We ran DFT-PBEsol on TaVH [Cm, No. 8] and found that its lattice constant a is 4.597 Å, its lattice constant b is 3.212 Å, its lattice constant c is 4.473 Å, its density is 11.71 g/cm³, its mean distance to the nearest neighbour is 1.825 Å and its β of the conventional cell is 90.20 °. When Br at the Te position (site 2 of 2) in TeSe [C2, No. 5] (5.56% Br-doped) is calculated with DFT-PBEsol, the lattice constant a is 13.23 Å, the lattice constant b is 4.136 Å, the lattice constant c is 7.271 Å, the mean distance from the doped site to its 2 nearest neighbours is 3.106 Å and the change in volume per atom is 0.115 %. When CoFe [R3̄m, No. 166] is calculated with DFT-PBEsol, the lattice constant a is 2.479 Å, the lattice constant c is 12.10 Å, the density is 8.885 g/cm³, the mean distance to the nearest neighbour is 2.472 Å and the shortest distance between two atoms is 2.472 Å. Experiment gives CoFe (phase not stated) a density of 8031 kg/m³. When Y at the Th position in ThSbTe [P4/nmm, No. 129] (substitution level 1/8) is calculated with DFT (r2SCAN), the lattice constant a is 4.433 Å, the lattice constant c is 9.182 Å, the mean distance from the doped site to its 9 nearest neighbours is 3.270 Å and the change in volume per atom is -0.698 %. When Ga at the Pt position in CoPtSi₄ [R3̄m, No. 166] (25% Ga-doped) is calculated with DFT-PBE, the lattice constant a is 3.877 Å, the lattice constant c is 20.29 Å, the mean distance from the doped site to its 8 nearest neighbours is 2.571 Å and the change in volume per atom is 1.114 %. We ran DFT (r2SCAN) on rocksalt LiF and found that its lattice constant a is 3.990 Å. Experimentally, it has a = 4.02 Å (sodium chloride structure, 298 K). We ran r2SCAN+D3(BJ) on Pt₃TeSSe₄ [Cm, No. 8] and found that its lattice constant a is 12.34 Å, its lattice constant b is 3.752 Å and its lattice constant c is 8.412 Å. When Ge at the Bi position in Sr₄Bi₃ [I4̄3d, No. 220] (16.7% Ge-doped) is calculated with DFT (LDA), the lattice constant a is 9.833 Å, the mean distance from the doped site to its 8 nearest neighbours is 3.374 Å and the change in volume per atom is -2.277 %. We ran DFT (r2SCAN) on H4NF [P63mc] and found that its lattice constant a is 4.413 Å and its lattice constant c is 7.130 Å. In experiments on it, a = 4.439, c = 7.165 Å (wurtzite, 298 K). We ran DFT-PBEsol on HfZrC₂ [P4/nmm, No. 129] and found that its lattice constant a is 3.280 Å, its lattice constant c is 9.276 Å, its density is 9.776 g/cm³, its mean distance to the nearest neighbour is 2.303 Å and its shortest distance between two atoms is 2.291 Å. When In₃SbBi₂ [P3m1, No. 156] is calculated with DFT-PBEsol, the lattice constant a is 4.702 Å and the lattice constant c is 11.53 Å. When GaAl₅N₃As₃ [P3m1, No. 156] is calculated with DFT (r2SCAN), the lattice constant a is 3.556 Å and the lattice constant c is 17.46 Å. When NbV [Cmmm, No. 65] is calculated with DFT-PBE, the lattice constant a is 3.210 Å, the lattice constant b is 4.642 Å, the lattice constant c is 4.265 Å, the density is 7.516 g/cm³, the mean distance to the nearest neighbour is 2.669 Å and the shortest distance between two atoms is 2.669 Å. We ran rev-vdW-DF2 on PbCdBr4 [P2/m] and found that its lattice constant a is 6.261 Å, its lattice constant b is 4.156 Å and its lattice constant c is 7.408 Å. We ran rev-vdW-DF2 on Fe2AsCl [P4mm] and found that its lattice constant a is 3.439 Å, its lattice constant c is 6.002 Å, its density is 5.194 g/cm³, its mean distance to the nearest neighbour is 2.423 Å and its mean spacing of the layers is 6.002 Å. We ran PBE+D3(BJ) on Cl at the S position in MoSSe [P3̄m1, No. 164] (substitution level 1/8) and found that its lattice constant a is 3.210 Å, its lattice constant c is 12.42 Å, its mean distance from the doped site to its 3 nearest neighbours is 2.490 Å and its change in volume per atom is -0.176 %. When FePdSi₂ [P2₁, No. 4] is calculated with DFT-PBE, the lattice constant a is 4.649 Å, the lattice constant b is 4.654 Å, the lattice constant c is 4.667 Å, the density is 7.189 g/cm³, the mean distance to the nearest neighbour is 2.376 Å and the β of the conventional cell is 92.14 °. When Ga at the Si position (site 2 of 9) in GeSi₃ [Pm, No. 6] (substitution level 1/18) is calculated with DFT-PBE, the lattice constant a is 6.792 Å, the lattice constant b is 3.916 Å, the lattice constant c is 9.612 Å, the mean distance from the doped site to its 4 nearest neighbours is 2.420 Å and the change in volume per atom is 0.720 %. We ran DFT-PBE on Sn at the Ti position in Ti₃MnO₈ [P6₃mc, No. 186] (substitution level 1/6) and found that its lattice constant a is 6.042 Å, its lattice constant c is 8.827 Å, its mean distance from the doped site to its 6 nearest neighbours is 2.086 Å and its change in volume per atom is 2.567 %. We ran DFT-PBEsol on Co₃Si₂ [P6̄m2, No. 187] and found that its lattice constant a is 3.751 Å, its lattice constant c is 4.712 Å, its density is 6.738 g/cm³, its mean distance to the nearest neighbour is 2.250 Å and its shortest distance between two atoms is 2.166 Å. We ran DFT-PBEsol on InSe [Pnnm] and found that its lattice constant a is 4.464 Å, its lattice constant b is 11.07 Å and its lattice constant c is 4.126 Å. We ran PBE+D3(BJ) on Hf₃ReS₈ [P6̄m2, No. 187] and found that its lattice constant a is 3.431 Å and its lattice constant c is 23.89 Å. We ran DFT-PBEsol on P at the Si position (site 5 of 9) in Ge₅Si₉ [Imm2, No. 44] (11.1% P-doped) and found that its lattice constant a is 3.926 Å, its lattice constant b is 3.933 Å, its lattice constant c is 37.59 Å, its mean distance from the doped site to its 4 nearest neighbours is 2.332 Å and its change in volume per atom is -0.998 %. We ran DFT (LDA) on TiMoSi2 [Pmm2] and found that its lattice constant a is 3.080 Å, its lattice constant b is 3.961 Å and its lattice constant c is 4.609 Å.